First-principles data

orthorhombic BaSrGe₄ (#71) | r2SCAN | quadrupole coupling size (Sr) 22.5 MHz | highest NQR line (Sr) 3.48 MHz | field gradient Vzz (Ge) 7.70 ×10²¹ V/m² | field gradient's asymmetry (Ge) 0.87 | quadrupole coupling size (Ge) 36.5 MHz | highest NQR line (Ge) 5.69 MHz
TiMnP (Pnma) | r2SCAN | quadrupole coupling size (Mn) 14.1 MHz | highest NQR line (Mn) 3.92 MHz | field gradient Vzz (P) -1.08 ×10²¹ V/m² | field gradient's asymmetry (P) 0.29
orthorhombic V₂CoIr₅ (#55) | r2SCAN | quadrupole coupling size (Co) 15.4 MHz | highest NQR line (Co) 3.29 MHz
rhombohedral ScPd₂In₂ (#166) | r2SCAN | quadrupole coupling size (Pd) 37.2 MHz | highest NQR line (Pd) 11.1 MHz | field gradient Vzz (In) -1.63 ×10²¹ V/m² | field gradient's asymmetry (In) 0.00 | quadrupole coupling size (In) 30.5 MHz | highest NQR line (In) 5.08 MHz
monoclinic Ca₃CuNi₂(PO₄)₄ (#15) | r2SCAN+U | quadrupole coupling size (Ni) 28.0 MHz | highest NQR line (Ni) 14.2 MHz
BaCu2Al2 (I4/mmm) | r2SCAN | quadrupole coupling size (Cu) 7.31 MHz | highest NQR line (Cu) 3.65 MHz | field gradient Vzz (Al) -0.33 ×10²¹ V/m² | field gradient's asymmetry (Al) 0.00 | quadrupole coupling size (Al) 1.19 MHz | highest NQR line (Al) 0.356 MHz
C20H24Br2N8O6S2 (P-1) | r2SCAN+rVV10 | quadrupole coupling size (Br) 559 MHz | highest NQR line (Br) 280 MHz
monoclinic Na₃Cr₂MoO₆ (#12) | r2SCAN+U | quadrupole coupling size (Mo) 1.41 MHz | highest NQR line (Mo) 0.423 MHz
NbVCo2 (P4/mmm) | r2SCAN | quadrupole coupling size (V) 0.213 MHz | highest NQR line (V) 0.046 MHz | field gradient Vzz (Co) -0.15 ×10²¹ V/m² | field gradient's asymmetry (Co) 0.00 | quadrupole coupling size (Co) 1.53 MHz | highest NQR line (Co) 0.329 MHz
cubic Sc₂Zr₂Co₃ (#199) | r2SCAN | quadrupole coupling size (Zr) 15.7 MHz | highest NQR line (Zr) 4.69 MHz | field gradient Vzz (Co) -3.97 ×10²¹ V/m² | field gradient's asymmetry (Co) 0.51 | quadrupole coupling size (Co) 40.3 MHz | highest NQR line (Co) 8.40 MHz
Sc6NbO12 (R-3) | r2SCAN | quadrupole coupling size (Nb) 61.1 MHz | highest NQR line (Nb) 10.2 MHz
monoclinic LaNiSn (#12) | r2SCAN | quadrupole coupling size (Ni) 27.6 MHz | highest NQR line (Ni) 14.3 MHz | field gradient Vzz (Sn) 13.3 ×10²¹ V/m² | field gradient's asymmetry (Sn) 0.43
tetragonal Ti₂Co₂Au (#127) | r2SCAN | quadrupole coupling size (Co) 53.8 MHz | highest NQR line (Co) 11.5 MHz
sodalite-type ZnO | r2SCAN | quadrupole coupling size (O) 0.581 MHz | highest NQR line (O) 0.174 MHz
BaVOF4 (Fdd2) | r2SCAN+U | quadrupole coupling size (V) 7.09 MHz | highest NQR line (V) 1.48 MHz | field gradient Vzz (O) -2.07 ×10²¹ V/m² | field gradient's asymmetry (O) 0.41 | quadrupole coupling size (O) 1.28 MHz | highest NQR line (O) 0.374 MHz
tetragonal HfPt₂Cu (#123) | r2SCAN | quadrupole coupling size (Cu) 28.6 MHz | highest NQR line (Cu) 14.3 MHz
Dion–Jacobson RbCa₂Ta₃O₁₀ | r2SCAN | quadrupole coupling size (Ca) 1.07 MHz | highest NQR line (Ca) 0.229 MHz
orthorhombic CsNaAg₂Cl₄ (#23) | r2SCAN+rVV10 | quadrupole coupling size (Cl) 21.1 MHz | highest NQR line (Cl) 10.6 MHz
triclinic V₆ZnGa₂ (#2) | r2SCAN | quadrupole coupling size (Ga) 25.7 MHz | highest NQR line (Ga) 13.3 MHz
tetragonal YSc₂ZnO (#123) | r2SCAN | quadrupole coupling size (O) 0.586 MHz | highest NQR line (O) 0.176 MHz
spinel Lu₂MnSe₄ | r2SCAN+rVV10 | quadrupole coupling size (Mn) 0.058 MHz | highest NQR line (Mn) 0.017 MHz | field gradient Vzz (Se) 7.45 ×10²¹ V/m² | field gradient's asymmetry (Se) 0.00
monoclinic Y₆As₂Te₃S (#12) | r2SCAN+rVV10 | quadrupole coupling size (S) 1.25 MHz | highest NQR line (S) 0.680 MHz
TiV2Cu (P4mm) | r2SCAN | quadrupole coupling size (Cu) 13.9 MHz | highest NQR line (Cu) 6.93 MHz
monoclinic LiCrSi₂O₆ (#15) | r2SCAN+U | quadrupole coupling size (Cr) 4.14 MHz | highest NQR line (Cr) 2.10 MHz | field gradient Vzz (Si) -2.52 ×10²¹ V/m² | field gradient's asymmetry (Si) 0.39